HgPbO3 (R-3c, no. 167)
functional: PBEsol
ρ: 10.76 g/cm3
DOS at the Fermi level: 0.08 per eV per atom

HgAg2As2 (Cmcm, no. 63)
functional: r2SCAN+rVV10
ρ: 7.59 g/cm3
cohesive energy per atom: 2.53 eV atom⁻¹